Computed values

Formula & Symmetry & System & Method & Result \\
\hline
Eu2Hg6Al & C2/m & - & PBE+U & cell parameter a 10.45 Å; lattice parameter b 8.287 Å; unit cell dimension c 11.38 Å; conventional unit-cell parameter β 93.10 ° \\
Cu$_6$Ni$_2$Pt$_3$Co & Pmm2 & ε$_{biax}$ = +1.2% in the (100) plane & PBEsol & cell parameter a 2.600 Å; lattice parameter b 12.87 Å; unit cell dimension c 4.436 Å; mass per unit volume 12.79 g/cc; mean nearest-neighbor separation 2.558 Å; minimum first-shell coordination distance d$_{min}$ of Ni 2.567 Å \\